Compound	Case	Theory	Remark	Result
mono-F-terminated Si(100)-(2×1) (one F bonded to each dimer atom)	etch step (*Ge)2SiF2 + HF(g) → (*Ge)SiF3 + *GeH (HF breaking the Si-Ge back bond; once the site has reacted with 1 F2; Ge in place of three of the site's Si neighbours), surface area of 1.18 nm² per cell	transition-state theory on HSE06-D3(BJ)//r2SCAN+rVV10	r2SCAN+rVV10 missed its lab check on barriers	log10 of the rate of crossing the barrier in s⁻¹ (from the gas at 1 Torr, per free site, 25 °C) -15.2; log10 of the rate of crossing the barrier in s⁻¹ (from the gas at 1 Torr, per free site, 250 °C) -7.7; log10 of the rate of crossing the barrier in s⁻¹ (from the gas at 1 Torr, per free site, 600 °C) -3.6; log10 of the rate constant of crossing the barrier in s⁻¹ (from the adsorbed state, 25 °C) -9.0; log10 of the rate constant of crossing the barrier in s⁻¹ (from the adsorbed state, 250 °C) -0.1
clean Si(001) 2×1	reaction SbH3(g) → SbH2* + H* (dissociative adsorption) at the two atoms of one dimer (bare Ge and bare Ge), A = 2.36 nm² per surface cell	transition-state theory on rev-vdW-DF2//r2SCAN+rVV10	r2SCAN+rVV10 missed its lab check on barriers; a barrierless path may exist	log10 of the rate of crossing the barrier in s⁻¹ (from the gas at 1 Torr, per free site, 400 °C) 2.7; log10 of the rate of crossing the barrier in s⁻¹ (from the gas at 1 Torr, per free site, 600 °C) 2.6; log10 of the rate of crossing the barrier in s⁻¹ (from the gas at 1 Torr, per free site, 800 °C) 2.7; log10 of the rate of crossing the barrier in s⁻¹ (from the gas at 1 Torr, per free site, 1000 °C) 2.7; log10 of the rate constant of crossing the barrier in s⁻¹ (from the adsorbed state, 400 °C) 7.9; log10 of the rate constant of crossing the barrier in s⁻¹ (from the adsorbed state, 600 °C) 8.9
amorphous SiO2 with 4.1 OH per nm²	etch step (*O)3Si(OH) + HF(g) → (*O)3SiF + H2O(g) (HF replacing OH, with a neighbouring group of the surface as the proton's relay), at a site where one Si atom starts bonded to O at 1.59, O at 1.61, O at 1.64, O at 1.65 Å, 1.45 nm² cell	transition-state theory on ωB97M-V//r2SCAN+rVV10	r2SCAN+rVV10 missed its lab check on barriers; one patch of a glass that a learned potential made; one site of one small amorphous model; the surface is metastable, as it has a lower form	log10 of the rate of crossing the barrier in s⁻¹ (from the gas at 1 Torr, per free site, 250 °C) 1.2; log10 of the rate of crossing the barrier in s⁻¹ (from the gas at 1 Torr, per free site, 600 °C) 1.4; log10 of the rate constant of crossing the barrier in s⁻¹ (from the adsorbed state, 25 °C) -0.7; log10 of the rate constant of crossing the barrier in s⁻¹ (from the adsorbed state, 250 °C) 4.5; log10 of the rate constant of crossing the barrier in s⁻¹ (from the adsorbed state, 600 °C) 7.2
mixed OH- and H-terminated Ge(100)-(2×1), one of each on every dimer, OH all on one side of the dimer row	reaction O-H* + MoO2Cl2 → O-MoO2Cl* + HCl (first ligand exchange), A = 1.28 nm² per surface cell	transition-state theory on rev-vdW-DF2//r2SCAN+rVV10	r2SCAN+rVV10 missed its lab check on barriers	log10 of the rate of crossing the barrier in s⁻¹ (from the gas at 1 Torr, per free site, 200 °C) 4.4; log10 of the rate of crossing the barrier in s⁻¹ (from the gas at 1 Torr, per free site, 300 °C) 3.6; log10 of the rate of crossing the barrier in s⁻¹ (from the gas at 1 Torr, per free site, 400 °C) 3.1; log10 of the rate constant of crossing the barrier in s⁻¹ (from the adsorbed state, 100 °C) 5.5; log10 of the rate constant of crossing the barrier in s⁻¹ (from the adsorbed state, 200 °C) 7.0; log10 of the rate constant of crossing the barrier in s⁻¹ (from the adsorbed state, 300 °C) 8.0
β-Si₃N₄(0001) slab with 6.0 NH₂ and 6.0 NH surface sites per nm²	reaction N-H* + SiH2Cl2 → N-SiHCl2* + H2 (first ligand exchange), in-plane supercell area of 1.50 nm²	transition-state theory on RPBE//r2SCAN+rVV10	r2SCAN+rVV10 missed its lab check on barriers; other bonds change too	log10 of the rate of crossing the barrier in s⁻¹ (from the gas at 1 Torr, per free site, 100 °C) -20.5; log10 of the rate of crossing the barrier in s⁻¹ (from the gas at 1 Torr, per free site, 200 °C) -16.1; log10 of the rate of crossing the barrier in s⁻¹ (from the gas at 1 Torr, per free site, 300 °C) -13.2; log10 of the rate of crossing the barrier in s⁻¹ (from the gas at 1 Torr, per free site, 400 °C) -11.2